First-principles data

Within DFT (PBEsol), Ni5Sn [Cmmm] is found to have a formation energy of -0.11 eV per atom.
Within TPSS, ordered Cd0.5Hg0.5Se0.5S0.5 [Cc] (remark: doubtful: it includes the strain energy of another functional's geometry) is found to have a formation energy of -0.36 eV per atom.
Within DFT-LDA, Mg4ZnCd3Hg4 [P-43m] is found to have a formation energy of -0.08 eV per atom.
SrPtMg2Si [I4mm] was studied in PET-OMAD-S (machine-learned potential), where its formation energy equals -0.57 eV per atom.
Within MS1, Al6P2AsSb3 [P3m1] is found to have a formation energy of -0.39 eV per atom.
Within vdW-DF-C09, CsNaHgSe2 [I-4m2] is found to have a formation energy of -1.02 eV per atom.
CsBiS2 [R-3m] was studied in DFT (PBEsol), where its formation energy equals -0.82 eV per atom.
Within LAK, Sc3NiGa3Ge2 [P-62m] (remark: doubtful: the cell isn't fully relaxed) is found to have a formation energy of -0.64 eV per atom.
Within hybrid DFT (HSE06), Sr3Al2O6 (tristrontium aluminate) [I4/mmm] (remark: doubtful: it includes the strain energy of another functional's geometry) is found to have a formation energy of -2.98 eV per atom. In experiments on Sr3Al2O6 (Pa-3), the formation enthalpy is -844.79 kcal/mol (298 K).
Within DFT-LDA, Bi4O7 [P-1] is found to have a formation energy of -1.46 eV per atom.
Within RPA@r2SCAN, BaLaCuS4 [I4mm] is found to have a formation energy of -1.64 eV per atom.
Within DFT (r2SCAN), Sc2BAlN4 [P3m1] is found to have a formation energy of -1.24 eV per atom.
Within SevenNet-l3i5+D3(BJ) (machine-learned potential), Mg3CdO2S2 [C2] is found to have a formation energy of -1.72 eV per atom.
Within r2SCAN+D3(BJ), CaThIBr5 [P1] is found to have a formation energy of -2.20 eV per atom.
Within DFT (r2SCAN), HfNb3Se6 [R-3] is found to have a formation energy of -1.03 eV per atom.
Within DFT (r2SCAN), AgCuSn [Amm2] is found to have a formation energy of 0.23 eV per atom.